First-principles data

| Formula | System | Method | Remark | Computed doping-induced change in the separation of the host-like conduction and valence band edges [eV] |
|---|---|---|---|---|
| Si3Ge (space group P-4m2) with 4.17% of the Si atoms replaced by Bi (1.5×10²¹ cm⁻³) | ordered alloy, periodic array of neutral dopants, site beside 2 Si and 2 Ge, at the undoped r2SCAN lattice, site symmetry mm2, no spin-orbit coupling | r²SCAN | the same calculation in HSE06 missed its lab check; another form is close in energy, and other methods may prefer it | -0.007 |